When monoclinic ordered WVSe₀.₅Te₃.₅ [Pm, monoclinic] (on the lattice of W2Mo2SeTe7) is calculated with rev-vdW-DF2, the average nearest-neighbor distance ⟨dNN⟩ is 2.677 Å and the ⟨dNN⟩ (V site, 8-fold coordination) is 2.735 Å.